formula  space group  case  functional  remark  E_surf [J/m²]
PaOI3 (100) surface  C2/m  -  r²SCAN+rVV10  -  0.12
LaPtIn2 (021) surface  Cmcm  -  r²SCAN  -  0.92
Sc3Zr5N8 (01-12) surface  R-3m  -  r²SCAN+rVV10  -  1.78
Y2AcSeS3 (001) surface  Cmcm  -  r²SCAN  -  0.73
Sr8Sn7AsO24 (212) surface  P1  -  r²SCAN  -  1.26
Rb2MoO4  Pnma  (001) surface  GGA-PBEsol  perhaps lowered by a distortion  0.22
CdBe3Te4  Pmn21  (230) surface  r²SCAN+rVV10  -  0.44
La3CBi (102) surface  Pnma  -  r²SCAN  -  0.76
Ca4Sb3 (611) surface  I-43d  -  r²SCAN  -  0.62
CdAl2O4 (11-23) surface  R-3m  -  r²SCAN  -  0.66
Cu5MnSe4 (110) surface  Imma  -  r²SCAN  -  0.40
Pd3Au6Sn (110) surface  Cmmm  -  r²SCAN+rVV10  -  1.55
Tl2Ti5O11 (100) surface  P2_1/m  -  r²SCAN+U  -  0.03
NbGe (110) surface  P2_13  -  r²SCAN  -  1.67
Na3CuCdMo3O12 (100) surface  Ia-3  -  r²SCAN  may be polar  0.64
Al2Ti2S7 (0001) surface  P-3m1  -  vdW-DF3-opt2  -  0.16
Zr2Co3Al (20-21) surface  P6_3/mmc  -  r²SCAN  -  2.25
RhF3 (01-12) surface  R-3c  a different cut  r²SCAN  may be polar  1.34
LaMnSi (201) surface  Pnma  -  r²SCAN  -  1.15
PbPtSnO6  P42nm  (110) surface  r²SCAN+rVV10  -  1.44
Sc3AlO6 (01-12) surface  R3  -  r²SCAN  -  1.42
ordered Bi2Te0.5S2.5 (001) surface  P2/m  -  r²SCAN+rVV10  -  0.14
orthorhombic NdVO3 (112) surface  -  -  r²SCAN  -  1.37
LaNi2As2 (001) surface  Pnma  nonmagnetic calculation  r²SCAN  -  1.15
Te4S5  C2  (110) surface  r²SCAN+rVV10  -  0.20
ZrGeSi (118) surface  I4_1/amd  -  r²SCAN  -  1.51
LiMgMnIn13GaAs16 (01-1) surface  P1  -  r²SCAN+rVV10  -  0.71
LaAlO3  I4/mcm  (310) surface  r²SCAN  -  1.57
YCuI4 (210) surface  P4/nbm  -  r²SCAN+D4  -  0.15
HgB4O7  Pmn21  (010) surface  r²SCAN  -  0.89
ThRu2Si2 (001) surface  I4/mmm  a different cut  r²SCAN+rVV10  -  2.06
W6TeBr3Cl7 (10-14) surface  R32  -  r²SCAN+rVV10  -  0.33